{"compound": "Sc₂Pd₄ZnIn", "space_group": "R-3m, #166", "method": "hybrid DFT (HSE06)", "average DOS within approximately ±0.4 eV of the Fermi level [states/eV per atom]": 0.416}
{"compound": "AgAl₅", "space_group": "P3m1, #156", "system": "Au_Ag center (site 2 of 2), 1 in every 8 substituted", "method": "optB88-vdW", "average DOS within approximately ±0.4 eV of the Fermi level [states/eV per atom]": 0.372}
{"compound": "Ba₂Au₃Si", "space_group": "Pmm2, #25", "system": "Ga_Au center (next to 2 Si), 1 in every 12 substituted", "method": "hybrid DFT (HSE06)", "ΔE_sub [eV]": 0.18}
{"compound": "SrPtAs", "system": "slab cut parallel to the (11-20) plane, ≈11-Å-thick layer with the outermost Sr substituted by Ba, indices in the ordered crystal's lattice basis", "method": "hybrid DFT (HSE06)", "electron work function [eV]": 3.39}